[HSE06@PBE] MoSTe, two-dimensional structure, +3% biaxial strain in its plane: computed band-gap energy = 1.21 eV
[GFN1-xTB (tight binding)] AgCuCl2 (P3m1, trigonal) (remark: without LO-TO splitting): highest Γ-point phonon frequency = 261 cm-1
[MACE-MPA-0 (machine-learned potential)] MoGeSi (I4mm, tetragonal), -2.4% biaxial strain in the (110) plane: elastic strain energy = 26.84 meV atom⁻¹, half-trace of the in-plane stress tensor (compression negative) = -13.26 GPa
[DFT (PBEsol)] InGaNAs (P3m1, trigonal), +2% uniaxial strain along [0001]: density of states N(E) averaged over approximately EF ± 0.2 eV = 0.120 states/eV per atom, elastic strain energy = 3.339 meV atom⁻¹, longitudinal stress in uniaxial tension (+) or compression (−) = 3.065 GPa
[WC] HgSnCO (R3m), +3.6% shear strain between [1-100] and [0001] (remark: without LO-TO splitting): highest Γ-point phonon frequency = 611 cm-1
[r2SCAN meta-GGA] ordered Sn0.625Ge0.375 (Cm, monoclinic), +1% uniaxial strain along [010]: lattice parameter a = 16.27 Å, cell parameter along the b axis = 4.447 Å, c lattice constant = 7.605 Å, density = 5.513 g cm⁻³, average nearest-neighbor distance = 2.640 Å, shortest Sn–neighbor distance in the first coordination shell = 2.646 Å
[revTPSS] LiIr (P-6m2), +2.25% shear strain between [0001] and [11-20]: density of states N(E) averaged over approximately EF ± 0.2 eV = 0.633 states/eV per atom, elastic strain energy = 0.574 meV atom⁻¹, shear stress σs = 0.612 GPa
[DFT-LDA] NbSnSe4, two-dimensional structure: density of states N(E) averaged over approximately EF ± 0.2 eV = 0.374 states/eV per atom